DFT results

AgBSe2 in P-1, No. 2 / r2SCAN+SOC (remark: The undoped crystal's own electrons and holes change the coefficient by 10 μV/K or more up to 10¹⁸ per cm³ at 900 K, and the second set's often at heavier doping and lower temperature too. Those values hang on the gap, and on giving electrons and holes the same relaxation time. r2SCAN usually makes a gap too narrow. HSE06 gives these bands a gap of 1.67 eV) / undoped Seebeck coefficient along the second-best conducting direction at 600 K 93 μV/K
orthorhombic SnS in Pnma, No. 62 / HSE06+SOC / c-axis Seebeck coefficient αc (undoped, T = 300 K) -867 μV/K
Bi6GeTe10 in R-3m, No. 166 / HSE06+SOC / thermopower S (undoped, T = 600 K) 1 μV/K
AgScS2 in P-3m1, No. 164 / r2SCAN+SOC (remark: The undoped crystal's own electrons and holes change the coefficient by 10 μV/K or more up to 10¹⁸ per cm³ at 900 K, and the second set's often at heavier doping and lower temperature too. Those values hang on the gap, and on giving electrons and holes the same relaxation time. r2SCAN usually makes a gap too narrow. HSE06 gives these bands a gap of 1.91 eV) / thermopower S (undoped, T = 600 K) 154 μV/K
orthorhombic inverse perovskite Ca3GeO in Pnma, No. 62 / r2SCAN+SOC (remark: The undoped crystal's own electrons and holes change the coefficient by 10 μV/K or more up to 10¹⁸ per cm³ at 600 K and up to 10¹⁹ at 900 K, and the second set's often at heavier doping and lower temperature too. Those values hang on the gap, and on giving electrons and holes the same relaxation time. r2SCAN usually makes a gap too narrow. HSE06 gives these bands a gap of 0.65 eV) / undoped thermopower at 600 K with ∇T along a 8 μV/K
K2Cu2GeS4 in P2/c, No. 13 / r2SCAN+SOC / 900 K undoped thermopower along the axis of third-highest σ -265 μV/K
Sr2CaAsN in Imma, No. 74 / HSE06+SOC / undoped thermopower at 600 K with ∇T along a -228 μV/K / undoped thermopower at 900 K with ∇T along a -210 μV/K / intrinsic Seebeck coefficient along the b axis at 600 K -108 μV/K / intrinsic Seebeck coefficient along the b axis at 900 K -106 μV/K / c-axis Seebeck coefficient αc (undoped, T = 600 K) -557 μV/K / c-axis Seebeck coefficient αc (undoped, T = 900 K) -350 μV/K
Ta3S2 in Aem2 / r2SCAN+SOC (remark: The undoped crystal's own electrons and holes change the coefficient by 10 μV/K or more up to 10²⁰ per cm³ at 300 K, up to 10²⁰ at 600 K and up to 10²¹ at 900 K, and the second set's often at heavier doping and lower temperature too. Those values hang on the overlap, and on giving electrons and holes the same relaxation time. r2SCAN can close a real gap) / undoped thermopower at 300 K with ∇T along a -25 μV/K / undoped thermopower at 600 K with ∇T along a -27 μV/K
YCu2ScO2Se2 in P4mm / HSE06+SOC / undoped thermopower at 900 K with ∇T along a 590 μV/K / c-axis Seebeck coefficient αc (undoped, T = 900 K) -1061 μV/K
TeSe5 in C2 / r2SCAN+SOC (remark: The undoped crystal's own electrons and holes change the coefficient by 10 μV/K or more up to 10¹⁸ per cm³ at 900 K, and the second set's often at heavier doping and lower temperature too. Those values hang on the gap, and on giving electrons and holes the same relaxation time. r2SCAN usually makes a gap too narrow. HSE06 gives these bands a gap of 1.30 eV) / undoped thermopower at 600 K with ∇T along the direction of best electrical conduction -86 μV/K / undoped Seebeck coefficient along the second-best conducting direction at 900 K -32 μV/K / 900 K undoped thermopower along the axis of third-highest σ -9 μV/K
Sr2ZnSbP in P21/m / HSE06+SOC / undoped Seebeck coefficient along the second-best conducting direction at 600 K -194 μV/K / undoped Seebeck coefficient along the second-best conducting direction at 900 K -61 μV/K / 900 K undoped thermopower along the axis of third-highest σ 45 μV/K
CaMg2Bi2 in P-3m1, No. 164 / HSE06+SOC / thermopower S (undoped, T = 300 K) 6 μV/K
Sb2S3 in P2_1/c, No. 14 / r2SCAN+SOC / undoped thermopower at 900 K with ∇T along the direction of best electrical conduction -51 μV/K / 900 K undoped thermopower along the axis of third-highest σ 21 μV/K
YAsOSe2 in P4/nmm / r2SCAN+SOC (remark: The undoped crystal's own electrons and holes change the coefficient by 10 μV/K or more up to 10¹⁸ per cm³ at 300 K, up to 10¹⁹ at 600 K and up to 10²⁰ at 900 K, and the second set's often at heavier doping and lower temperature too. Those values, of which some even have their sign reversed, hang on the gap, and on giving electrons and holes the same relaxation time. r2SCAN usually makes a gap too narrow) / undoped thermopower at 600 K with ∇T along a -8 μV/K
PtSi3As2 in P1, No. 1 / HSE06+SOC / undoped Seebeck coefficient along the second-best conducting direction at 600 K 180 μV/K / undoped Seebeck coefficient along the second-best conducting direction at 900 K 114 μV/K
hexagonal antiperovskite Ba3BiN / HSE06+SOC / undoped thermopower at 600 K with ∇T along a 190 μV/K / undoped thermopower at 900 K with ∇T along a 131 μV/K / c-axis Seebeck coefficient αc (undoped, T = 600 K) 418 μV/K / c-axis Seebeck coefficient αc (undoped, T = 900 K) 191 μV/K
Ba2ZrTiS6 in R-3m, No. 166 / r2SCAN+SOC (remark: The undoped crystal's own electrons and holes change the coefficient by 10 μV/K or more up to 10¹⁸ per cm³ at 300 K, up to 10¹⁹ at 600 K and up to 10²⁰ at 900 K, and the second set's often at heavier doping and lower temperature too. Those values, of which some even have their sign reversed, hang on the gap, and on giving electrons and holes the same relaxation time. r2SCAN usually makes a gap too narrow. HSE06 gives these bands a gap of 0.64 eV) / undoped thermopower at 900 K with ∇T along a -5 μV/K
Bi4SnTe7 in P-3m1, No. 164 / r2SCAN+SOC (remark: The undoped crystal's own electrons and holes change the coefficient by 10 μV/K or more up to 10¹⁹ per cm³ at 300 K, up to 10²⁰ at 600 K and up to 10²⁰ at 900 K, and the second set's often at heavier doping and lower temperature too. Those values, of which some even have their sign reversed, hang on the gap, and on giving electrons and holes the same relaxation time. r2SCAN usually makes a gap too narrow. HSE06 gives these bands a gap of 0.06 eV) / thermopower S (undoped, T = 600 K) 12 μV/K / thermopower S (undoped, T = 900 K) -24 μV/K
YZnPO in R-3m / HSE06+SOC / undoped thermopower at 900 K with ∇T along a 194 μV/K / c-axis Seebeck coefficient αc (undoped, T = 900 K) -1203 μV/K
ZrP2S6 in P4_2/m, No. 84 / r2SCAN+SOC / undoped thermopower at 900 K with ∇T along a -198 μV/K
GeNb2O6 in C2/c, No. 15 / r2SCAN+SOC / undoped thermopower at 900 K with ∇T along the direction of best electrical conduction 581 μV/K / undoped Seebeck coefficient along the second-best conducting direction at 900 K 116 μV/K / 900 K undoped thermopower along the axis of third-highest σ -911 μV/K
Hf2InC MAX phase / r2SCAN+SOC (remark: The undoped crystal's own electrons and holes change the coefficient by 10 μV/K or more up to 10²¹ per cm³ at 300 K, up to 10²¹ at 600 K and up to 10²¹ at 900 K, and the second set's often at heavier doping and lower temperature too. Those values hang on the overlap, and on giving electrons and holes the same relaxation time. r2SCAN can close a real gap) / undoped thermopower at 600 K with ∇T along a 6 μV/K
Sr2Sn(Se4)(OH)6·6H2O in P-1, No. 2 / r2SCAN+SOC (remark: The undoped crystal's own electrons and holes change the coefficient by 10 μV/K or more up to 10¹⁸ per cm³ at 600 K and up to 10¹⁹ at 900 K, and the second set's often at heavier doping and lower temperature too. Those values, of which some even have their sign reversed, hang on the gap, and on giving electrons and holes the same relaxation time. r2SCAN usually makes a gap too narrow. HSE06 gives these bands a gap of 1.45 eV) / undoped Seebeck coefficient along the second-best conducting direction at 600 K -18 μV/K
Ba2CaBi2 in Cmc2_1, No. 36 / HSE06+SOC / thermopower S (undoped, T = 600 K) -374 μV/K / thermopower S (undoped, T = 900 K) -304 μV/K